Calculated properties

Task: estimate the r2SCAN result for a Zn atom (with a share of the trapped electrons; neighbours O at 1.99, 2.00 and 2.17 Å; nearest metal Ga at 2.44 Å; 1.78 Å from the defect) at an O vacancy holding one H (charge -1; as H on metal; the missing O was bonded to 1 Ga and 3 Zn; nearest metals Ga at 1.6 Å, Zn at 1.8 Å, Zn at 2.1 Å, Zn at 2.7 Å and Ga at 3.2 Å) in amorphous Ga-Zn oxide (Ga:Zn = 1:5) (remark: not checked against measurements; a learned potential made the glass; metals trap two of the electrons, and in HSE06 such forms are almost never as stable as charge +1; without the cell's charged background, about 0.2 eV higher per unit of positive charge; with the core hole its sign may differ).
Answer: initial-state Zn 1s binding-energy shift (relative to its element's mean in the defect-free film) 0.56 eV and initial-state Zn 1s binding-energy shift (relative to the same atom without the defect) 0.73 eV